Computed values

Crystal	System	Functional	Remark	EA (bulk band edge, positive polar face) [eV]	EA (bulk band edge, negative polar face) [eV]
unsupported (001) nanosheet comprising 2 cationic layers of orthorhombic Pca21-HfO2	polar axis: c, cell area: 26 Å², adsorbed H2O: 2 per face, H⁺ moved from positive to negative face: 1	one-shot HSE06 on r²SCAN+rVV10 orbitals and geometries	not checked against measurements; sensitive to the arrangement of H; the k-mesh can miss a band edge	0.51	0.66